Calculated properties

thermal ALD of Pt on Pt(111) using Pt(CH2CHCH2)2 and H2O2, doses: 10 Pa for 2 s then 100 Pa for 10 s, with 5 s purges by a mean-field microkinetic model on r²SCAN+rVV10//rev-vdW-DF2 (worse than guessing on published processes) (remark: this model missed its lab check; the precursor already loosens a ligand as it lands; the model has no sink for the precursor's carbon, so any that stays limits growth; saturation is unsure, as dense layers rebuild the surface; near this end, growth that counts as self-limited may still rise with the dose) → lowest temperature of the ALD window (scanned from 50 to 400 °C) 300 °C
thermal atomic layer deposition of Ir on Ir(100) from Ir(acac)(CO)2 and N2H4, with the metal precursor dosed first, doses: 10 Pa for 2 s then 100 Pa for 10 s, with 5 s purges, acac: acetylacetonate by a mean-field microkinetic model on optB88-vdW//rev-vdW-DF2 (worse than guessing on published processes) (remark: this model missed its lab check; the model has no sink for the precursor's carbon, so any that stays limits growth) → lowest temperature of the ALD window (scanned from 50 to 400 °C) 325 °C
thermal ALD of Cu on Cu(111) using Cu(acac)2 and H2O2, doses: 10 Pa for 2 s then 100 Pa for 10 s, with 5 s purges, acac: acetylacetonate by a mean-field microkinetic model on rev-vdW-DF2 (worse than guessing on published processes) (remark: this model missed its lab check; the precursor already loosens a ligand as it lands; the model has no sink for the precursor's carbon, so any that stays limits growth; saturation is unsure, as dense layers rebuild the surface; rests on which adsorbates are assumed to crowd each other; the precursor may go on decomposing, so the real window may end far lower; the film may be impure; the window has gaps) → lowest temperature of the ALD window (scanned from 50 to 400 °C) 125 °C
thermal atomic layer deposition of Mo on Mo(110) using Mo(C6H6)2, O3 and H2, pulsed in that order, doses: 10 Pa for 2 s then 100 Pa for 10 s then 100 Pa for 10 s, with 5 s purges by a mean-field microkinetic model on RPBE//rev-vdW-DF2 (worse than guessing on published processes) (remark: this model missed its lab check; the model has no sink for the precursor's carbon, so any that stays limits growth; saturation is unsure, as dense layers rebuild the surface; the window has gaps; near this end, the lack of growth may be false, as a ligand can't leave in the model) → lowest temperature of the ALD window (scanned from 50 to 400 °C) 175 °C
thermal ALD of rhodium on the (111) surface of Rh from (methylcyclopentadienyl)(1,3-cyclohexadiene)rhodium and then O2, doses: 10 Pa for 2 s then 100 Pa for 10 s, with 5 s purges, chd: 1,3-cyclohexadiene by a mean-field microkinetic model on r²SCAN+rVV10//rev-vdW-DF2 (worse than guessing on published processes) (remark: this model missed its lab check; depends on steps whose barriers are unknown; the model has no sink for the precursor's carbon, so any that stays limits growth; the slab's lower magnetic state isn't used) → lowest temperature of the ALD window (scanned from 50 to 400 °C) 225 °C
thermal ALD of Ni on Ni(111) from Ni(acac)2, then N2O, doses: 10 Pa for 2 s then 100 Pa for 10 s, with 5 s purges, acac: acetylacetonate by a mean-field microkinetic model on rev-vdW-DF2 (worse than guessing on published processes) (remark: this model missed its lab check; may miss an oxide, with no Hubbard U; the model has no sink for the precursor's carbon, so any that stays limits growth; rests on which adsorbates are assumed to crowd each other; the precursor may go on decomposing, so the real window may end far lower; the film may be impure) → lowest temperature of the ALD window (scanned from 50 to 400 °C) 250 °C
thermal ALD TiSi2 from Ti(C6H6)2 + SiH4 + H2 (in that order) on Si/Ti-terminated C54-TiSi2(131), a < b < c convention, doses: 10 Pa for 2 s then 100 Pa for 10 s then 100 Pa for 10 s, with 5 s purges by a mean-field microkinetic model on optB88-vdW//rev-vdW-DF2 (worse than guessing on published processes) (remark: this model missed its lab check; the model has no sink for the precursor's carbon, so any that stays limits growth; saturation is unsure, as dense layers rebuild the surface) → lowest temperature of the ALD window (scanned from 50 to 400 °C) 375 °C